polar orthorhombic (space group No. 29) HfO2 with Si on 6.25% of cation sites, the dopants arranged to fill adjacent cation planes normal to c in turn, mechanically free Hf30Si2O64 cell, single-domain switching by way of Pbcm, oxygen traversing the cation layers
functional: HSE06 on r²SCAN+rVV10 geometries
remark: not checked against measurements
switching barrier: 239.3 meV per formula unit